We ran rev-vdW-DF2 on the reaction Ru(PhEt)(chd)* + O* → Ru(chd)* + cyclo[C(CH2CH3)(O)CHCHCHCHCH]* on Ru(0001) precovered with 5.0 O per nm² (1.59 nm² cell, PhEt: ethylbenzene, chd: 1,3-cyclohexadiene) (remark: this method missed its lab check on clean surfaces' barriers; the clean surface's value is doubtful; only an estimate, as no saddle converged; the clean surface's cell may differ in width) and found that its change in transition-state energy from the clean surface, with both energies relative to the gas is 0.84 eV. We ran HSE06 on Ti_Hf-In_Hf in monoclinic hafnium oxide (P2_1/c, No. 14) (charge 0, spin 1/2, about C1 symmetry, nucleus: O with 1 Ti at 2.05 Å, 1 Hf at 2.21 Å and 1 In at 2.34 Å, with the most spin) (remark: a lower, rearranged state exists) and found that its ¹⁷O principal hyperfine coupling constant (smallest in magnitude) is 77.6 MHz, its ¹⁷O A-tensor eigenvalue of intermediate magnitude is 79.0 MHz, its largest-magnitude principal value of the ¹⁷O hyperfine tensor is -298 MHz and its core spin-polarisation contribution to A_iso(¹⁷O) is 108 MHz.